Simulation summary

We ran GGA-PBE on a two-dimensional structure of Cr₂BrCl₅ (remark: doubtful: it includes the strain energy of another functional's geometry) and found that its ΔE_mix vs. isostructural 2D CrCl₃ and 2D CrBr₃ is 1.577 meV/atom.
When orthorhombic WMoGe₂Si₂(100) surface (Cmmm) (7.0 Å thick film) is calculated with r²SCAN, the WF is 4.34 eV.
We ran DFT-LDA on InAlO3 (R3c) and found that its unit-cell parameter a is 5.099 Å and its lattice constant c is 13.19 Å.
We ran DFT-LDA on cubic BaSrZr₂O₆ (Fm-3m) (remark: doubtful: it includes the strain energy of another functional's geometry) and found that its formation energy from the elements is -3.67 eV atom⁻¹.